Computed values

mixed-valence perovskite AuCsCl₃ | an independent-particle absorption spectrum (r2SCAN+rVV10, shifted to HSE06's gap) (remark: on HSE06's gap) | optical birefringence at 589 nm: 0.301 | n at 589 nm: 1.56
tetragonal NbCuLi₂S₄ (P4̄2m) | an independent-particle absorption spectrum (r2SCAN, shifted to HSE06's gap) | optical birefringence at 589 nm: 0.244 | n at 589 nm: 2.22 | theoretical blueshift of the optical absorption onset from the electronic band gap: 0.33 eV
cubic K₁₆Si₇O₁₂ (P4̄3n) | an independent-particle absorption spectrum (r2SCAN, shifted to HSE06's gap) | optical birefringence at 589 nm: 0.000 | n at 589 nm: 2.03 | theoretical blueshift of the optical absorption onset from the electronic band gap: 0.04 eV
BaSn4O2(BO3)2 (C2/c) | an independent-particle absorption spectrum (r2SCAN, shifted to HSE06's gap) | optical birefringence at 589 nm: 0.069 | n at 589 nm: 2.16 | theoretical blueshift of the optical absorption onset from the electronic band gap: 1.08 eV